Rb3Co2H9 (P63/mmc) by DFT (r2SCAN) -> m_e* (∥ ab) 2.8 m_e, electron effective mass along c 1.2 m_e
AuSbO4 (C2/c) by r²SCAN shifted to the HSE06 gap -> long-wavelength index of refraction 2.03, ε_∞ 4.11, refractive index at 589 nm 2.10, Δn(λ → ∞) 0.168, double refraction for 589 nm light 0.186, Abbe number 17
CsKPo (Pnma) by r²SCAN+rVV10 -> EFG tensor eigenvalue V_zz for Cs 3.32 ×10²¹ V/m², η_Q(Cs) 0.18, Cs quadrupolar coupling constant C_Q (absolute value) 0.275 MHz, highest ν_NQR(Cs) 0.059 MHz, EFG tensor eigenvalue V_zz for K 0.50 ×10²¹ V/m², η_Q(K) 0.45
Ga2AlAsTe3 (Cm) by r²SCAN+rVV10 -> conduction-band effective mass 0.25 m_e
C16H8Cl3Cu2N4S4Se4 (P-1) by r²SCAN+rVV10 -> stiffness coefficient c24 -3.4 GPa, stiffness coefficient c25 -2.4 GPa, stiffness coefficient c26 2.7 GPa, stiffness coefficient c34 -3.9 GPa, stiffness coefficient c35 -2.3 GPa, stiffness coefficient c36 -0.5 GPa
K2FeF5·H2O (C2/c) by r²SCAN+U -> electron DOS mass m_de 37 m_e, effective density of states in the conduction band at room temperature 5.8e+21 cm^-3, spacing of the two lowest conduction bands in the spin channel of the CBM 0.05 eV, hole eff. mass 35 m_e, effective hole mass for density of states calculations 17 m_e, valence-band effective DOS at room temperature 1.8e+21 cm^-3
ZrRh3Ga2 (P-3m1) by DFT (r2SCAN) -> bare Drude plasma energy 3.29 eV, lowest unscreened intraband plasma energy over electric-field directions 2.60 eV, lowest plasmon frequency 15.30 eV, solar absorptance of an opaque sample 51 %, T_lum (film thickness 10 nm) 28 %, hyperbolic window width 0.00 eV
Er5Ru19P12 (P-62m) by DFT (r2SCAN) -> ħω_p 2.08 eV, RMS Fermi velocity 2.46 ×10⁵ m/s, resistivity–mean free path product (ρλ) 29.7 ×10⁻¹⁶ Ω m², smallest principal plasma frequency 1.36 eV, max. plasma freq. 3.06 eV, figure of merit ρλ along the optimal transport axis 14.0 ×10⁻¹⁶ Ω m²
ScCo2Zn4 (I4/mmm) by DFT (r2SCAN) -> net spin moment 0.00 μB/atom
Ir2FeSi (Cmcm) by DFT (r2SCAN) -> saturation magnetisation μ_0M_s 0.85 T, spin polarisation at the Fermi level -26 %
molybdenum iron boride (Immm) by DFT (r2SCAN) -> ε_1 at 633 nm -0.78, ε_2 at 633 nm 27
C2H4Ba2F2O6S2 (P21/c) by r²SCAN+rVV10 -> electron effective mass along [010] 0.80 m_e, conduction-band effective mass normal to the (001) plane 1.2 m_e, electron effective mass along the a axis 1.4 m_e
ordered Ba0.5Sr0.5S (P4/nmm) by r²SCAN+rVV10 -> ΔE(VB1–VB2) 0.00 eV
Pd6AuZn (C2/m) by DFT (r2SCAN) -> worst-axis resistivity scaling figure of merit ρ_0 × λ 16.3 ×10⁻¹⁶ Ω m²
CsSb2Cl7 (P-1) by r²SCAN+rVV10 -> Sb–Cl nearest-neighbor distance 2.42 Å, Cs–Cl nearest-neighbor distance 3.44 Å
SrTi2O5 (Cmcm) by r²SCAN shifted to the HSE06 gap -> long-wavelength index of refraction 2.18, ε_∞ 4.75, refractive index at 589 nm 2.25, Δn(λ → ∞) 0.055, double refraction for 589 nm light 0.063, Abbe number 21
La2RhSn3 (Cm) by DFT (r2SCAN) -> bare Drude plasma energy 2.52 eV, lowest unscreened intraband plasma energy over electric-field directions 2.23 eV, lowest plasmon frequency 12.86 eV, negative of the ratio of the real to the imaginary part of the permittivity at 633 nm 0.05, solar absorptance of an opaque sample 45 %, T_lum (film thickness 10 nm) 26 %
Sr5Au4Ge (P4/mmm) by DFT (r2SCAN) -> ħω_p 4.48 eV, RMS Fermi velocity 6.07 ×10⁵ m/s, resistivity–mean free path product (ρλ) 16.2 ×10⁻¹⁶ Ω m², smallest principal plasma frequency 3.11 eV, max. plasma freq. 5.02 eV, figure of merit ρλ along the optimal transport axis 12.7 ×10⁻¹⁶ Ω m²
ordered Mg0.75Hg0.25Se (Pmn21) by r²SCAN+rVV10 -> mean Mg Bader volume 6.8 Å3, mean Hg Bader volume 26.7 Å3, mean Se Bader volume 41.7 Å3
CaCr2O6 (C2/m) by r²SCAN+U -> electron effective mass along [010] 1.8 m_e, electron effective mass along the a axis 38 m_e
Sc2AgSn4 (I4/mmm) by DFT (r2SCAN) -> interband contribution to ε_2 at 3 eV 12, interband contribution to ε_2 at 5 eV 7.6
Sc3Ni3Al (Cmcm) by DFT (r2SCAN) -> calculated energy band gap 0.00 eV
Tb3CoGaS7 (P63) by DFT (r2SCAN) -> EFG tensor eigenvalue V_zz for Co -9.86 ×10²¹ V/m², η_Q(Co) 0.31, Co quadrupolar coupling constant C_Q (absolute value) 100 MHz, highest ν_NQR(Co) 21.3 MHz, EFG tensor eigenvalue V_zz for Ga -0.32 ×10²¹ V/m², η_Q(Ga) 0.20
K2PuZrS4 (P2/m) by DFT (r2SCAN) -> E_f -1.85 eV/atom